DFT results

We ran r2SCAN meta-GGA on ScFe3Si2 (space group P6/mmm, no. 191) and found that its bulk modulus is 151 GPa.
When Mn3Pd6Sn (space group C2/m, no. 12) is calculated with r2SCAN meta-GGA, the formation energy is -0.51 eV per atom.
We ran r2SCAN meta-GGA on Ta3Nb4B4C4(001) (space group Immm, no. 71) and found that its adsorption energy of whole H2O in r2SCAN is -0.58 eV.
We ran the study of a defect in DD-RSH-CAM (with r2SCAN+rVV10's lattice and size correction) on the point defect V_O in YOCl (yttrium oxychloride) (space group Pmmn, no. 59) and found that its anion vacancy's donor level below the conduction-band bottom, by DD-RSH-CAM is 3.25 eV, its defect's acceptor level by DD-RSH-CAM, above the valence-band top is 7.12 eV and its defect's deepest level by DD-RSH-CAM, from the nearer band edge is 4.02 eV.
We ran r2SCAN+rVV10 on MoAs2Se(101) (space group P-1, no. 2) and found that its surface energy is 0.67 J/m².
We ran r2SCAN meta-GGA on CsHf6Zr3N12 (space group P-31m, no. 162) and found that its formation energy is -1.66 eV per atom.
We ran r2SCAN meta-GGA on Ni3Si5P(010) (space group Imm2, no. 44) (slab: large) and found that its adsorption energy of H2O by r2SCAN is -0.22 eV, its adsorption energy of NH3 by r2SCAN is -0.69 eV and its adsorption energy of H2O less that of NH3 by r2SCAN is 0.47 eV.
We ran r2SCAN meta-GGA on Sc2Hf3Pt3Cu2Sn5(11-1) (space group C2, no. 5) (remark: may be polar) and found that its surface energy is 1.82 J/m².
When Cs2TlBr5 (space group Pnma, no. 62) is calculated with r2SCAN+rVV10, the elongation of the equilibrium shape is 1.1, the flatness of the equilibrium shape is 1.01, the share of the equilibrium shape on its main form of face is 33 %, the mean surface energy of the equilibrium shape is 0.18 J/m², the formation energy of a 5 nm particle is -1.329 eV per atom and the sphericity of the equilibrium shape is 0.93.
When LiFe5O8 (space group P4332) is calculated with r2SCAN+U, the density is 4.74 g/cm³ and the energy above competing phases is -16 meV/atom. Experiment gives it a density of 4.752 g/cm³ (inverse spinel).
We ran the study of adsorption in HSE06 (starting from r2SCAN+rVV10's structures) on NbVO5(001) (space group P4/n, no. 85) (slab: large) and found that its adsorption energy of H by HSE06 is -0.54 eV.
We ran r2SCAN meta-GGA on Ag2Nb3S6 (space group Cmc21, no. 36) and found that its formation energy is -1.02 eV per atom.
We ran RPA, on RPBE's structures on CaCoSi(001) (space group P4/nmm, no. 129) (sites: 1) (remark: relaxed again to a c axis 16% longer than its try's) and found that its adsorption energy of H in the RPA is -0.13 eV, its adsorption energy of N in the RPA is -1.19 eV and its adsorption energy of H less that of N in the RPA is 1.06 eV.
When Mo3NiSi4(10-11) (space group R3, no. 146) (no spin) is calculated with r2SCAN meta-GGA, the surface energy is 1.95 J/m².
When Y6Mg23H (space group Fm-3m, no. 225) is calculated with r2SCAN meta-GGA, the density is 2.54 g/cm³, the cohesive energy is 2.30 eV/atom and the states at Fermi level is 0.642 per eV per atom.
We ran r2SCAN+rVV10 on KVCl3 (space group P63/mmc, no. 194) and found that its net magnetic moment is 0.00 μB per atom.